Within PBEsol on HSE06 geometries, the model's only N atom bonded to four Si in the amorphous Si3N4 in a stack of Si3N4 on Si(001) (remark: atoms' shifts narrowly missed their lab check; one small model of the interface) is found to have an initial-state XPS shift of the N 1s line relative to its mean position within the amorphous Si3N4 of 1.75 eV.